DFT results

β-Ga2O3, (100) slab, t_film = 6.0 Å / PBE (remark: doubtful: it includes the strain energy of another functional's geometry) / γ_surf: 0.51 J/m2